DFT results

When the (010) La3Co2Sn7 surface (No. 65) (top layer 2 Sn, then Co) is calculated with r2SCAN, the work function φ is 4.48 eV.
When the (100) BaCuN surface (No. 15) (top layer Cu, then Ba) is calculated with r2SCAN, the work function φ is 3.46 eV.
When the (100) L12 ScIr3 surface (No. 221) (top layer 2 Ir, then ScIr) is calculated with r2SCAN, the work function φ is 5.16 eV.
We ran r2SCAN on the (100) YMgNi4 surface (No. 216) (top layer 2 Ni, then Y) and found that its work function φ is 4.20 eV.
When the (001) surface of Rh6Zn5Si (Immm) (ending in Zn over Rh2Zn) is calculated with r2SCAN, the work function φ is 4.72 eV.
When the (211) Ca4Rh3H12 surface (No. 229) (top layer half a layer of H, then Ca2Rh2, H, 4 H and Ca2RhH2) is calculated with r2SCAN, the work function φ is 3.41 eV.
When the (01-1) In7Ga3 surface (No. 2) (top layer half a layer of Ga, then In) is calculated with r2SCAN, the work function φ is 4.01 eV.
We ran r2SCAN on the (101) surface of Sc2MgZr (P4/mmm) (ending in half a plane of Zr over Sc) and found that its work function φ is 3.39 eV.
When the (101) Mo5B2P surface (No. 140) (top layer B, then Mo) is calculated with r2SCAN, the work function φ is 4.54 eV.
We ran r2SCAN on the (210) surface of La2IrO5 (I4/m) (ending in LaO over IrO3) and found that its work function φ is 4.05 eV.
We ran r2SCAN on the (001) SrZn2Sn2 surface (No. 11) (top layer half a layer of Sr, then Zn) and found that its work function φ is 3.03 eV.
When the (110) β-Y5Mg24 surface (top layer 2 Mg, then YMg2) is calculated with r2SCAN, the work function φ is 3.45 eV.
We ran r2SCAN on the (121) surface of Co4Si (I4/m) (ending in Co4Si over Co4Si) and found that its work function φ is 4.94 eV.
When the (0001) surface of CaNi5 (P6/mmm) (ending in 3 Ni over CaNi2) is calculated with r2SCAN, the work function φ is 4.59 eV.
We ran r2SCAN on the (10-10) Y10RhAl3 surface (No. 194) (top layer Y, then 2 Al) and found that its work function φ is 3.38 eV.
We ran r2SCAN on the (40-3) surface of Ba8SrMg2 (C2/m) (ending in Ba2Mg over 2 Ba) and found that its work function φ is 2.46 eV.